DFT results

Q: What does r2SCAN with a full core hole give for an O atom (neighbours Ga at 1.83 Å (which has 4 O), Ga at 1.84 Å (4 O), Zn at 1.99 Å (4 O)) in low-density a-InGaZnO₄ model with ρ = 4.75 g·cm⁻³ (no defects, quench #1, broadening = 1 eV, energy calibrated to expt. ZnO peak) (remark: such values missed their lab check; a learned potential made the glass)?
A: The oxygen K-edge photoabsorption onset (defined by σ reaching 0.25 Mb) is 532.58 eV, the centre of gravity of the oxygen K-edge X-ray absorption spectrum over 528–548 eV is 538.74 eV, the oxygen K-edge absorption peak energy (1st of 2 peaks) is 534.8 eV and the O K-edge absorption peak energy (2nd of 2 peaks) is 544.9 eV.

Task: estimate the HSE06 on r2SCAN geometries result for an In atom (neighbours O at 2.15, 2.18, 2.19, 2.23, 2.23 and 2.32 Å; nearest metal Zn at 3.15 Å; 3.06 Å from the defect) at interstitial H (charge 0; as H on metal; nearest metals Zn at 2.0 Å, In at 2.2 Å, Zn at 2.6 Å, In at 2.8 Å and In at 3.1 Å) in a-InGaZnO (In:Ga:Zn = 4:1:1) (remark: a learned potential made the glass; the structure isn't a minimum in HSE06; this form is never the stable one in HSE06).
Answer: s contribution to the local spin moment in the PAW sphere -0.001 electrons, p contribution to the atom's net spin in its projector augmented-wave (PAW) sphere -0.001 electrons and net spin of d character in the atom's projector augmented-wave sphere 0.000 electrons

Task: estimate the RPBE//rev-vdW-DF2 result for the reaction CO2* → CO* + O* on Ni(111).
Answer: activation energy from the adsorbed reactant 1.10 eV and transition-state energy relative to the gas-phase reactant 1.18 eV

Task: estimate the r2SCAN+rVV10//rev-vdW-DF2 result for the fragmentation of surface-bound C₂H₅ into CH₃ and CH₂ adsorbates on ZrSi₂(021) (Si as the terminating layer, unit cell edges c < a < b) (remark: not checked against measurements).
Answer: reaction energy at infinite separation of the adsorbed species -0.23 eV

Task: estimate the scalar-relativistic r2SCAN result for an isolated pair of neutral Ca and Rb atoms (lowest electronic state found).
Answer: highest occupied orbital eigenvalue εH at 3.25 Å -1.98 eV, highest occupied orbital eigenvalue εH at 3.5 Å -2.45 eV and highest occupied orbital eigenvalue εH at 3.75 Å -2.47 eV

Q: What does r2SCAN+rVV10 give for vanadium on W's site beside C on S's site in free-standing monolayer 2H-WS2 (remark: such values missed their lab check)?
A: The (+1/0) thermodynamic transition level above the valence band edge is -0.17 eV, the donor ionization energy (+1/0) is 2.15 eV, the charge-state transition energy E(+1/0) on the absolute vacuum scale is -6.12 eV, the acceptor ionization energy (0/−1) is 0.79 eV, the (0/−1) thermodynamic transition level below the conduction band edge is 1.18 eV and the charge-state transition energy E(0/-1) on the absolute vacuum scale is -5.16 eV.

Task: estimate the PBEsol + non-self-consistent spin-orbit coupling on rescaled r2SCAN geometries result for a freestanding (110) thin film (t = 1.06 nm) of cubic IrAl (Pm3̄m, no. 221) (5-atomic-layer slab, ordered Cl adsorption on the top side at a coverage of 7.9 × 10¹⁴ atoms/cm², conduction along [001] at 300 K) (remark: not checked against measurements; the adsorbed atoms are so close that they probably repel and overlap).
Answer: ballistic conductance per unit width for a Fermi level shift of -0.2 eV 9.93 G₀/nm, ballistic conductance per unit width for a Fermi level shift of -0.1 eV 9.57 G₀/nm, ballistic conductance per unit width for a Fermi level shift of +0.1 eV 8.18 G₀/nm and ballistic conductance per unit width for a Fermi level shift of +0.2 eV 7.31 G₀/nm

Task: estimate the rev-vdW-DF2//r2SCAN+rVV10 result for the removal of one surface atom as InF3(g) on HF-adsorbed bixbyite In₂O₃(111) (6.8 HF/nm², initially bare) (lateral cell area of 1.78 nm²) (remark: not checked against measurements; a rebuilt layer, which a real surface needn't reach; an upper bound).
Answer: E_rem, lowest value among the sites found, any ligands sourced from the surface 4.29 eV